DFT results

Task: estimate the r2SCAN+rVV10 result for a free-standing (100) slab of monoclinic (P21/c) ZrO₂ with 6 cation layers (bare slab subjected to a biaxial strain of -3%) (remark: not checked against measurements).
Answer: average metal–oxygen bond distance for surface O bonded to 2 cations 1.98 angstrom, mean QTAIM charge of surface O with 2 nearest-neighbour cations -1.23 e, average metal–oxygen bond distance for surface O bonded to 4 cations 2.21 angstrom and mean QTAIM charge of surface O with 4 nearest-neighbour cations -1.38 e